Simulation summary

According to r2SCAN on r2SCAN+rVV10 geometries, a surface Ru atom (bonded to 9 Ru, and to N of the adsorbate; 0.1 Å above the adsorbate-free surface's top heavy atom) beside intact adsorbed NEt3 on adsorbate-free Ru(0001) (surface concentration Γ = 0.99 nm⁻²) has a Bader charge of Ru (ground state) of 0.08 e and a Bader charge of Ru (with the core hole, counting its charge) of -0.20 e.
According to r2SCAN+rVV10, one Ru atom on free-standing monolayer 1T-PtSe2 with one Se vacancy in the upper face (where it lands from above) has a Bader charge of Ru of 0.48 e, a Hirshfeld moment of Ru of 1.99 μB, a net spin moment of 2 μB and a shortest Ru-Pt distance of 2.51 Å.
According to r2SCAN on r2SCAN+rVV10 geometries, a surface Ru atom (bonded to 6 Al and 4 Ru, and to N and O of the adsorbate; level with the adsorbate-free surface's top heavy atom) beside reacted NO (split into N (on Al and Ru) and O (on Al and Ru)) on pristine RuAl (110) facet (surface concentration Γ = 1.00 nm⁻²) (remark: other products may be lower) has a Bader charge of Ru (ground state) of -0.73 e and a Bader charge of Ru (with the core hole, counting its charge) of -0.79 e.
According to r2SCAN meta-GGA, an additional ruthenium atom in an a-C:H matrix with 36 atomic percent hydrogen (charge state +2, averaged over the lowest-energy site in each cell) (remark: the glass is a bond-switching model) has a Bader charge of Ru of 0.74 e and a net spin moment of 0 μB.
According to r2SCAN on r2SCAN+rVV10 geometries, a Ru atom (in C8H10O2Ru; bonded to 6 C, and to 3 Al of the surface) of the adsorbed product of the step Ru(dmbd)(CO)3 → Ru(dmbd)(CO)2* + CO* (dmbd = 2,3-dimethylbutadiene) on adsorbate-free Al(111) (surface concentration Γ = 0.91 nm⁻²) (remark: the product may have lower forms) has a Bader charge of Ru (ground state) of 0.02 e, a Bader charge of Ru (with the core hole, counting its charge) of -0.19 e and an adsorbate's gain of Bader electrons with the core hole (which overstates the charge transfer) of 0.79.
At the r2SCAN meta-GGA level, Ru diffusion by exchange with a vacancy in MoC [P-6m2] (occupying the Mo lattice site, associated with a missing Mo atom) shows a Bader charge of Ru (in the lowest state) of 0.61 e, a magnetic moment of Ru (in the lowest state) of 0.0 μB, a relaxation volume (in the lowest state) of -3.7 Å³ and a shortest Ru-C distance (in the lowest state) of 2.19 Å.
According to r2SCAN meta-GGA, Ru migration by the interstitial mechanism in TiC [Fm-3m] has a Bader charge of Ru (in the lowest state) of -0.43 e, a magnetic moment of Ru (in the lowest state) of 0.0 μB, a relaxation volume (in the lowest state) of 20.9 Å³, a shortest Ru-C distance (in the lowest state) of 2.20 Å and a shortest Ru-Ti distance (in the lowest state) of 2.20 Å.
According to r2SCAN meta-GGA, a Ru atom (bonded to 1 Si at 2.34 Å and 9 Ru at 2.54 to 2.74 Å; in the electrode's outer plane) in a stack of Ru(0001)/a-SiO2/Ru(0001) stack with 1.1 extra O atoms per nm² (remark: one small model of the interface) has a Bader charge of Ru (ground state) of -0.26 e.
At the r2SCAN meta-GGA level, Ru diffusion by exchange with a vacancy in Ti2CN [I4_1/amd] (alloy with ordered site occupancy, diffusing atom at a Ti lattice site, forming a pair with a missing Ti atom) shows a Bader charge of Ru (at the transition state) of 0.77 e, a magnetic moment of Ru (at the transition state) of 0.0 μB, a relaxation volume (at the transition state) of 4.7 Å³, a shortest Ru-C distance (at the transition state) of 2.03 Å, a shortest Ru-N distance (at the transition state) of 2.08 Å and a shortest Ru-Ti distance (at the transition state) of 2.48 Å.
According to r2SCAN meta-GGA, Ru diffusing interstitially in MoP [P-6m2] has a Bader charge of Ru (at the transition state) of -0.25 e, a magnetic moment of Ru (at the transition state) of 0.0 μB, a relaxation volume (at the transition state) of 23.9 Å³, a shortest Ru-P distance (at the transition state) of 2.16 Å and a shortest Ru-Mo distance (at the transition state) of 2.17 Å.
At the r2SCAN meta-GGA level, the Ru_V defect in VN [P-6m2] shows a Bader charge of Ru of 0.83 e, a magnetic moment of Ru of 0.0 μB, a relaxation volume of 1.9 Å³, a shortest Ru-N distance of 2.10 Å and a shortest Ru-V distance of 2.65 Å.
At the r2SCAN meta-GGA level, Ru_Ta substitutional defect in amorphous Cu50Ta50 (mean value over the sites sampled) (remark: a learned potential made the glass) shows a Bader charge of Ru of -1.00 e, a Bader volume of Ru of 18.5 Å³, a magnetic moment of Ru of 0.0 μB and a distance from Ru to its nearest atom of 2.50 Å.